Computed values

[r²SCAN] orthorhombic Zr5Al2Te2 (space group Cmce): abs. cross section per particle volume (small sphere in water, 400–700 nm) = 17 μm²/μm³, abs. cross section per particle volume (small sphere in water, 700–1350 nm) = 6.1 μm²/μm³
[r²SCAN] orthorhombic SrRhZn (space group Pnma): absorptive part of the interband relative permittivity at 3 eV = 10, absorptive part of the interband relative permittivity at 5 eV = 4.1
[r²SCAN] Tb2NpN4 (space group Pbam): abs(m_s) on Np (SOC, no 4f moments) = 0.96 μB
[r²SCAN] orthorhombic BaMoO4 (space group Pnma): occupation n_5p per Ba atom = 6.0, Ba 5p-band center vs. VBM (occupied states) = -9.79 eV, occupation n_4d per Mo atom = 3.5, Mo 4d-band center vs. VBM (occupied states) = -3.19 eV, occupation n_2p per O atom = 4.9, O 2p-band center vs. VBM (occupied states) = -1.50 eV
[r²SCAN] cubic Rb2NaMgF6 (space group Fm-3m): Rb-site V_zz = 0.00 ×10²¹ V/m², Na-site V_zz = 0.00 ×10²¹ V/m², Mg-site V_zz = 0.00 ×10²¹ V/m², F-site V_zz = -2.15 ×10²¹ V/m², EFG asymmetry parameter η at the F site = 0.00
[r²SCAN] orthorhombic Ca5Ge2P (space group Pbam): mean Bader charge on calcium atoms = 1.36 e, mean Bader charge on germanium atoms = -2.30 e, mean Bader charge on phosphorus atoms = -2.18 e
[r²SCAN] cubic Cu3FeS4 (space group P-43m): elastic stiffness constant C11 = 80.6 GPa, elastic stiffness constant C12 = 25.3 GPa, elastic stiffness constant C44 = 20.6 GPa
[r²SCAN] rhombohedral Mg2Al3TiS8 (space group R-3m): maximum local spin magnetic moment μ_spin within a sphere = 0.78 μB
[r²SCAN] cubic TiTaFe2 (space group Fm-3m): μ_0M_s = 0.22 T, P(E_F) = 59 %
[r2SCAN shifted to the HSE06 gap] monoclinic BaSnO3 (space group C2/c): refractive index n along [100] at λ = 589 nm = 1.89, RI at 589 nm (along b) = 1.92, index of refraction at 589 nm for light polarized perpendicular to the ab-plane = 1.93; vs lab value: BaSnO3 (Pm-3m): refractive index = 2.35 (single crystal, at 355 nm, melt-grown, ellipsometry)
[r²SCAN] hexagonal Gd2Tl (space group P6_3/mmc), Mössbauer signal from 155Gd nuclei: site-averaged isomer shift δ_IS (rel. to SmPd3 source) = 0.32 mm/s
[HSE06] tetragonal K2SnCl6 (space group P4/mnc): theoretical electronic band gap = 4.02 eV
[r2SCAN+rVV10] tetragonal Pb2Cu(OH)2Br3 (space group I4_1/acd): energy above the ground-state hull = 3 meV atom⁻¹, crystal binding energy relative to isolated atoms = 3.55 eV/atom, theoretical density = 6.35 g/cm^3, formation enthalpy with spin-orbit coupling = -0.969 eV/atom
[r²SCAN] monoclinic GdHfF7 (space group P2_1): shortest Hf–F distance = 2.00 Å, shortest Gd–F distance = 2.21 Å
[r2SCAN + spin-orbit coupling] tetragonal HgF (space group I4/mmm): spin splitting ΔE_VB = 0.00 meV, valence-band spin-splitting coefficient α = 0.00 eV Å, conduction-band spin splitting = 0.00 meV, spin-splitting coefficient α for conduction electrons = 0.00 eV Å
[r²SCAN] tetragonal BaAuIn2Al (space group I4mm): reflectance dip wavelength = 500 nm, reflectance at the dip = 51 %